Computed values

Ru(0001) (clean surface), reaction [C2F3O2]* + Hf(NMe2)4 → NMe2* + [C2F3O2]Hf(NMe2)3* (Hf(NMe2)4 = tetrakis(dimethylamido)hafnium) at a full inhibitor layer of CF3COOH (bound by CF3COOH → C2O2F3* + ½ H2; 6.3 per nm²), lateral cell area 1.57 nm², under 10 Pa of gas | transition-state theory on rev-vdW-DF2//r2SCAN+rVV10 (remark: not checked against measurements; from a constrained structure, not a true saddle; its electronic state is in doubt; the adsorbed precursor is ionized, so this holds only at about one per cell; the final products' energy is unknown; with estimated vibrations) | log10 of the net rate per site in s⁻¹, ignoring competing reactions (150 °C) -74.4 | log10 of the net rate per site in s⁻¹, ignoring competing reactions (250 °C) -61.5 | log10 of the net rate per site in s⁻¹, ignoring competing reactions (350 °C) -52.7
InGaZnO4 (amorphous), In atom (neighbours O at 2.06, 2.08, 2.10, 2.10 and 2.20 Å; nearest metal Ga at 3.15 Å), defect-free quenched configuration #5 | r2SCAN ΔSCF (remark: not checked against measurements; a learned potential made the glass) | core-level In 3d binding-energy shift (relative to its element's mean in the defect-free film) -0.13 eV
amorphous SiO2 with 4.1 OH per nm², reaction O-H* + Ru(EtCp)(dmpd) → O-Ru(EtCp)* + Hdmpd (Ru(EtCp)(dmpd) = (2,4-dimethylpentadienyl)(ethylcyclopentadienyl)ruthenium) at a full inhibitor layer of acetic acid (bound by AcOH + OH* → C2H3O2* + H2O; 3.4 per nm²), less one molecule per cell,, 1.45 nm² cell, gas at 10 Pa | transition-state theory on HSE06-D3(BJ)//r2SCAN+rVV10 (remark: not checked against measurements; one patch of a glass that a learned potential made; the slab has a lower form; with estimated vibrations) | log10 of the net rate per site in s⁻¹, ignoring competing reactions (150 °C) -10.2 | log10 of the net rate per site in s⁻¹, ignoring competing reactions (250 °C) -8.6 | log10 of the net rate per site in s⁻¹, ignoring competing reactions (350 °C) -7.4
α-Al2O3 [R-3c], Si on Al's site, charge -1 | hybrid DFT (HSE06) | distance from Si to O (the 4th nearest O) 2.38 Å | stretching force constant between Si and O (the 4th nearest O) 1.1 eV/Å² | distance from Si to O (the 5th nearest O) 2.40 Å | stretching force constant between Si and O (the 5th nearest O) 0.6 eV/Å² | distance from Si to O (the 6th nearest O) 2.43 Å | stretching force constant between Si and O (the 6th nearest O) 1.2 eV/Å²